Simulation summary

## Al4N2AsSb in P-4m2
r²SCAN results
formation energy per atom: -0.57 eV atom⁻¹

## HfTi2Al2N5 in R-3m
PET-OMat-S (machine-learned potential) results
formation energy per atom: -1.48 eV atom⁻¹

## CdTiN2 in Pna2_1
PBEsol results
formation energy per atom: -0.77 eV atom⁻¹

## Ba2IrO6 in Fm-3m
MACE-MPA-0 (machine-learned potential) results
formation energy per atom: -1.73 eV atom⁻¹

## Mg2ZrTiPt4Bi4 in I-4
WC results
remark: doubtful: it includes the strain energy of another functional's geometry
formation energy per atom: -0.57 eV atom⁻¹

## C5H4N2O3Te2 in P-1
LDA results
formation energy per atom: -0.37 eV atom⁻¹

## TiNb3CrN5 in Imm2
SevenNet-l3i5 (machine-learned potential) results
formation energy per atom: -0.95 eV atom⁻¹

## Zn2SnSiO6 in R3
rSCAN results
remark: doubtful: it includes the strain energy of another functional's geometry
formation energy per atom: -1.99 eV atom⁻¹

## YPb2 in Cmcm
HSE06 results
remark: doubtful: it includes the strain energy of another functional's geometry
formation energy per atom: -0.51 eV atom⁻¹
measured: YPb2 (phase not stated): formation enthalpy = -111.7 kJ/mol (direct isoperibol calorimetry)

## AlAg3Cu4 in Pmm2
PBEsol results
formation energy per atom: 0.00 eV atom⁻¹

## 3C-silicon carbide
LDA results
formation energy per atom: -0.27 eV atom⁻¹
measured: formation enthalpy = -62.7 kJ/mol (3C, 298 K)

## RhCo6Al in P-6m2
PBEsol results
formation energy per atom: -0.07 eV atom⁻¹

## PbHgSnS3 in P3m1
MS0 results
formation energy per atom: -0.25 eV atom⁻¹

## CaAl2Bi2 in P6_3/mmc
MACE-MPA-0 (machine-learned potential) results
formation energy per atom: -0.20 eV atom⁻¹

## HfTiV2Si4 in Pmmm
HSE06 results
formation energy per atom: -0.41 eV atom⁻¹

## Au2ZnGa3 in P4_2/mcm
r2SCAN+SOC results
formation energy per atom: -0.23 eV atom⁻¹

## NiAs-type IrSn
OFR2 results
formation energy per atom: -0.26 eV atom⁻¹

## Ca2PI in P3m1
LDA results
formation energy per atom: -1.60 eV atom⁻¹

## Zn2Ni12CuAg in Cmmm
r²SCAN results
formation energy per atom: 0.02 eV atom⁻¹

## La2NiLiSn4 in Amm2
PBEsol results
formation energy per atom: -0.69 eV atom⁻¹

## NiAuCu3In in P-6m2
PBEsol results
formation energy per atom: 0.03 eV atom⁻¹

## Fe5Co in P2/m
PBEsol results
formation energy per atom: 0.00 eV atom⁻¹

## Hf4CoGa3 in Pmm2
r²SCAN results
formation energy per atom: -0.49 eV atom⁻¹

## Sr2SnPbO6 in C2/m
LAK results
remark: doubtful: it includes the strain energy of another functional's geometry
formation energy per atom: -2.24 eV atom⁻¹

## Au2CdSiSe4 in Pmn2_1
LDA results
remark: doubtful: it includes the strain energy of another functional's geometry
formation energy per atom: -0.18 eV atom⁻¹

## PdCu6Ge in P-6m2
SevenNet-l3i5 (machine-learned potential) results
formation energy per atom: -0.04 eV atom⁻¹

## Ge3TeSSe4 in P3m1
vdW-DF-C09 results
remark: doubtful: it includes the strain energy of another functional's geometry
formation energy per atom: -0.14 eV atom⁻¹

## CoPtNi2Si4 in Amm2, Amm2 atomic arrangement with 60% mixed pairs
SevenNet-0 (machine-learned potential) results
remark: doubtful: it relaxed to a cell whose proportions differ from the given one's by over 8%
formation energy per atom: -0.35 eV atom⁻¹

## Ag9Li in Pmmm
HSE06 results
formation energy per atom: -0.04 eV atom⁻¹

## Cs2HgF6 in Fm-3m
MS0 results
formation energy per atom: -1.78 eV atom⁻¹

## Hf3Co4Al in R-3m
PBEsol results
formation energy per atom: -0.47 eV atom⁻¹

## Hf2NbGe2 in P4/mbm
BEEF-vdW results
formation energy per atom: -0.64 eV atom⁻¹